- tetragonal LaRu2Sn2B (P4/mmm): r²SCAN states at the Fermi level per eV per atom of its element (La 5d) 0.70, states at the Fermi level per eV per atom of its element (La 4f) 0.086, states at the Fermi level per eV per atom of its element (Ru 4d) 0.41, states at the Fermi level per eV per atom of its element (Sn 5s) 0.014, states at the Fermi level per eV per atom of its element (Sn 5p) 0.21, states at the Fermi level per eV per atom of its element (B 2p) 0.073
- Rb3Au7 (Cmmm): r²SCAN states at the Fermi level per eV per atom of its element (Au 5d) 0.056
- hexagonal La3RhIn3Si2 (P-62m): r²SCAN states at the Fermi level per eV per atom of its element (La 5d) 0.48, states at the Fermi level per eV per atom of its element (La 4f) 0.047, states at the Fermi level per eV per atom of its element (Rh 4d) 0.18, states at the Fermi level per eV per atom of its element (In 5s) 0.008, states at the Fermi level per eV per atom of its element (In 5p) 0.14, states at the Fermi level per eV per atom of its element (Si 3p) 0.070
- Sr2Au3Al (Fmmm): r²SCAN states at the Fermi level per eV per atom of its element (Sr 4d) 0.52, states at the Fermi level per eV per atom of its element (Au 5d) 0.078, states at the Fermi level per eV per atom of its element (Al 3p) 1.19
- Sc3Zn (Immm): r²SCAN states at the Fermi level per eV per atom of its element (Sc 3d) 0.84, states at the Fermi level per eV per atom of its element (Zn 3d) 0.016
- monoclinic Rb2LaPaS4 (P2/m): r2SCAN+rVV10 states at the Fermi level per eV per atom of its element (La 5d) 0.34, states at the Fermi level per eV per atom of its element (La 4f) 0.054, states at the Fermi level per eV per atom of its element (Pa 6d) 0.68, states at the Fermi level per eV per atom of its element (Pa 5f) 1.79, states at the Fermi level per eV per atom of its element (S 3p) 0.038
- Sc2Ni2Ge (C2/c): r²SCAN states at the Fermi level per eV per atom of its element (Sc 3d) 0.68, states at the Fermi level per eV per atom of its element (Ni 3d) 0.39, states at the Fermi level per eV per atom of its element (Ge 4s) 0.022, states at the Fermi level per eV per atom of its element (Ge 4p) 0.34
- monoclinic Rh3Se4 (C2/m): r²SCAN states at the Fermi level per eV per atom of its element (Rh 4d) 0.45, states at the Fermi level per eV per atom of its element (Se 4p) 0.24
- orthorhombic Ca3Mg5 (Cmmm): r²SCAN states at the Fermi level per eV per atom of its element (Ca 3d) 0.88
- triclinic AmSe2I2 (P-1): r2SCAN+rVV10 states at the Fermi level per eV per atom of its element (Am 6d) 0.067, states at the Fermi level per eV per atom of its element (Am 5f) 0.63, states at the Fermi level per eV per atom of its element (Se 4p) 0.22, states at the Fermi level per eV per atom of its element (I 5p) 0.18
- orthorhombic Mg2FeRuGe2 (Ibam): r²SCAN states at the Fermi level per eV per atom of its element (Fe 3d) 0.30, states at the Fermi level per eV per atom of its element (Ru 4d) 0.42, states at the Fermi level per eV per atom of its element (Ge 4s) 0.021, states at the Fermi level per eV per atom of its element (Ge 4p) 0.19
- tetragonal Ce3AmV4O16 (P-4m2): r2SCAN+U states at the Fermi level per eV per atom of its element (Ce 5d) 0.006, states at the Fermi level per eV per atom of its element (Ce 4f) 2.16, states at the Fermi level per eV per atom of its element (Am 6d) 0.038, states at the Fermi level per eV per atom of its element (Am 5f) 4.16, states at the Fermi level per eV per atom of its element (V 3d) 0.058, states at the Fermi level per eV per atom of its element (O 2p) 0.019